HfO2 in Pca21, F on O's site next to Y on Hf's site, charge +1, spin 1/2, on the O site with 3 Hf at a mean 2.10 Å, about C1 symmetry, nucleus: F with 2 Hf at 2.18 to 2.23 Å, 1 Y at 2.20 Å and 1 O at 2.40 Å, part of the defect, 3.16 Å from the atom with the most spin / PBEsol on HSE06 geometries (remark: the electron may be partly the host's own; in a test radical the isotropic part was over 25% off the all-electron value) / isotropic ¹⁹F hyperfine coupling constant 0.95 MHz / anisotropic ¹⁹F hyperfine constant b (A∥ = a + 2b) 1.44 MHz
wurtzite GaN in P63mc, B on Ga's site next to interstitial F, charge 0, spin 1/2, about Cs symmetry, nucleus: F with 1 B at 1.38 Å, part of the defect, 2.0 Å from the atom with the most spin / DD-PBE0 on HSE06 geometries / isotropic ¹⁹F hyperfine coupling constant 982 MHz / anisotropic ¹⁹F hyperfine constant b (A∥ = a + 2b) 105 MHz / net spin within the atom's Voronoi cell 0.062 electrons
alpha-quartz GeO2 in P3121, F on O's site next to Y on Ge's site, charge -1, spin 1/2, about C1 symmetry, nucleus: F with 1 Y at 2.16 Å and 1 Ge at 2.17 Å, part of the defect, 2.17 Å from the atom with the most spin / PBEsol on HSE06 geometries (remark: this charge is never the stable one; in a test radical the isotropic part was over 25% off the all-electron value) / isotropic ¹⁹F hyperfine coupling constant 478 MHz / anisotropic ¹⁹F hyperfine constant b (A∥ = a + 2b) 198 MHz